Computed values

According to GGA-PBE, CsAuICl2 (space group Fmmm, orthorhombic) (remark: doubtful: the cell and its end members may not have kept one structure) has a mixing enthalpy with respect to I4/mmm CsAuCl3 and I4/mmm CsAuI3 of -1.387 meV atom⁻¹.